Computed values

[r²SCAN] SnZrHf6O16(101) surface (P-42m, tetragonal): surface energy = 1.4 J/m2
[r2SCAN+rVV10] Fm-3m magnesium oxide (100)/F-43m cadmium selenide (110): work of separation = 0.354 J/m², shortest distance across = 2.42 Å, interface dipole = -0.995 eV
[r2SCAN+rVV10] Imm2 Cu2SnTe3(121)/R-3c calcium carbonate (10-11): shortest distance across = 2.14 Å, interface dipole = 1.58 eV
[r2SCAN+rVV10 with HSE06 band edges] Fm-3m sodium oxide (110)/P-43m copper niobium selenide (110): valence offset (film less substrate) = -0.616 eV, conduction offset (film less substrate) = 0.827 eV
[HSE06 + spin-orbit coupling] In0.1875Ga0.8125As0.1875Sb0.8125/In0.25Al0.75As grown on InP(001): electron barrier from the first layer into the second = 0.204 eV, hole barrier from the first layer into the second = 1.11 eV, calculated first layer's gap = 0.438 eV, calculated second layer's gap = 1.75 eV
[r2SCAN+rVV10] La14P12Br3 (I4/m): density = 5.10 g/cm³, cohesive energy = 5.48 eV/atom, states at Fermi level = 0.23 per eV per atom
[r2SCAN+rVV10] P4/mbm V3B2(100)/P4_2/mnm germanium dioxide (100), fit 3 (remark: this method failed a lab check: work of separation): work of separation = 4.05 J/m²
[r2SCAN+rVV10] Cmcm Sr2Ta2O7(010) on P4/nmm Bi2OS2(001): work of separation = 0.606 J/m², shortest distance across = 2.99 Å, interface dipole = -0.380 eV
[r²SCAN] Al3TaHf7Y (P4mm, tetragonal): formation energy = -0.2 eV/atom
[r2SCAN+rVV10] F-43m copper(I) iodide (110)/R-3m copper gallium oxide (01-12), fit 2: work of separation = 0.537 J/m², shortest distance across = 2.10 Å, interface dipole = 0.236 eV
[r2SCAN+rVV10] P-3m1 magnesium bromide (0001)/P-3m1 Ba5Nb4O15(0001): work of separation = 0.251 J/m², shortest distance across = 3.45 Å, interface dipole = 0.0994 eV
[r²SCAN] Ti2Ga2O7 (P2/m, monoclinic): bulk modulus = 188 GPa